Calculated properties

## matlockite-type barium fluorochloride
r2SCAN+rVV10 results
ρ_calc: 4.63 g/cc
energy relative to competing phases: -59 meV per atom
atomisation energy per atom: 5.18 eV per atom
observed: density 4.51 g/cm³ (tetragonal, 291 K)

## monoclinic Cr₃CoLi₄O₈ (space group P2/m, no. 10)
r2SCAN+U results
net spin moment: 0.00 Bohr magnetons per atom

## orthorhombic ordered Mg₀.₇₅Cd₀.₂₅S (space group Pmn2₁, no. 31), compare: mixture
RPBE results
Eg (RPBE): 2.79 eV

## Na2WO4 (space group Fd-3m)
G₀W₀@r2SCAN results
theoretical Eg,dir − Eg (G0W0, no excitonic effects): 0.00 eV

## AlCrSe3 (space group P-3m1)
r2SCAN+rVV10 fit to orders, mean field results
mean-field Curie temperature from energy mapping: 534 K

## orthorhombic Pb₂BF₇ (space group Fdd2, no. 43)
GGA-PBE results
net spin moment: 0.00 Bohr magnetons per atom

## cubic HgBa (space group Pm3̄m, no. 221)
r²SCAN results
mean atomic volume: 36.1 Å^3/atom

## orthorhombic CoMn₂O₆H (space group Pmn2₁, no. 31)
r2SCAN+rVV10 results
bulk modulus B: 220 GPa

## tetragonal V₂Rb₂F₁₁ (space group I4/mmm, no. 139)
r²SCAN results
mean atomic volume: 17.9 Å^3/atom

## MgAgAs-type PdErSb
r2SCAN+rVV10 results
remark: 4f moments left out
net spin moment: 0.00 Bohr magnetons per atom

## hexagonal In₃ZnZr₅ (space group P6₃/mcm, no. 193)
r²SCAN results
ρ_calc: 7.39 g/cc
energy relative to competing phases: -5 meV per atom
atomisation energy per atom: 4.51 eV per atom
N(EF): 0.88 per eV per atom

## Al2O3 (space group Pbcn)
HSE results
theoretical smallest valence-to-conduction band separation at the same k-point: 7.57 eV
ρ_calc: 4.09 g/cc
energy relative to competing phases: 101 meV per atom
observed: Al2O3 (R-3c): density 3.9 g/cm³ (Dupont fibre); Al2O3 (α, R-3c): band gap 8.8 eV (300 K)

## ErMoO4 (space group P4/nmm)
r²SCAN results
remark: 4f moments left out
largest atom-resolved magnetic moment: 0.35 Bohr magnetons
μ_0M_s: 0.00 T
energy by which FM order is favored over the best competing order: -94 meV per magnetic atom

## orthorhombic ScCuSrSe₃ (space group Cmcm, no. 63)
DD-r2SCANH with spin-orbit coupling results
lowest direct band-to-band transition energy minus band gap in DD-r2SCANH: 0.24 eV

## K2ZnTe2 (space group I4/mmm)
r²SCAN results
ρ_calc: 2.12 g/cc
energy relative to competing phases: 185 meV per atom
atomisation energy per atom: 2.41 eV per atom

## trigonal Sn₂Al₂Sm (space group P3̄m1, no. 164)
r²SCAN results
remark: 4f moments left out
net spin moment: 0.00 Bohr magnetons per atom

## rhombohedral CrMnBa₂O₆ (space group R3̄m, no. 166)
r²SCAN results
mean atomic volume: 12.7 Å^3/atom

## SrAg2SiS4 (space group I-42m)
r²SCAN results
r2SCAN electronic dielectric constant: 5.73

## tetragonal Rh₆FeCe (space group P4/mmm, no. 123)
r²SCAN results
heat of formation: -0.34 eV per atom

## orthorhombic NaClO4 (space group Cmcm)
r2SCAN+rVV10 results
net spin moment: 0.00 Bohr magnetons per atom

## Mg3NF3 (space group Pm-3m)
r2SCAN+rVV10 results
ρ_calc: 3.24 g/cc
energy relative to competing phases: -16 meV per atom
atomisation energy per atom: 4.70 eV per atom
observed: density 3.18 g/cm³ (cubic, X-ray density, powder X-ray diffraction)

## hexagonal NbTa₂CuS₆ (space group P6₃22, no. 182), without spin polarization
r2SCAN+rVV10 results
theoretical Eg: 0.00 eV

## ScNiAs (space group P63/mmc), no spin
r²SCAN results
heat of formation: -1.06 eV per atom

## L12 Pt₃Hf (space group Pm3̄m, no. 221)
GGA-PBE results
heat of formation: -1.07 eV per atom
observed: Pt3Hf (P63/mmc): formation enthalpy -513 kJ/mol (298 K)